Computed values

compound  case  functional  average partial charge from Bader analysis of 2 zirconium atoms 3.4 Å away from the defect center [e]  Bader charge of one O atom 3.4 Å from the defect center [e]  average partial charge from Bader analysis of 2 zirconium atoms 3.6 Å away from the defect center [e]  Bader charge of one O atom 3.7 Å from the defect center [e]  average partial charge from Bader analysis of 2 zirconium atoms 3.8 Å away from the defect center [e]  Bader charge of one O atom 5.3 Å from the defect center [e]
monoclinic ZrO₂  Rh_Zr center, charge state -1  DFT (r2SCAN)  2.66  -1.30  2.66  -1.30  2.65  -1.30